First-principles data

We ran r2SCAN+rVV10 on monoclinic TbAs3S6 (space group P2_1/m) and found that its density is 4.27 g/cm³ and its energy above competing phases is 43 meV/atom.
We ran DFT (r2SCAN) on hexagonal Mg2IrSi (space group P6_3/mmc) and found that its density is 6.72 g/cm³, its energy above competing phases is -71 meV/atom, its cohesive energy is 4.45 eV/atom and its states at Fermi level is 0.18 per eV per atom.
We ran DFT (r2SCAN) on orthorhombic TiGeO4 (space group Cmmm) and found that its density is 5.17 g/cm³, its energy above competing phases is 15 meV/atom and its cohesive energy is 5.88 eV/atom.
When orthorhombic BaCaBi3 (space group Imm2) is calculated with r2SCAN+rVV10, the density is 7.53 g/cm³, the energy above competing phases is 51 meV/atom, the cohesive energy is 3.22 eV/atom and the states at Fermi level is 0.47 per eV per atom.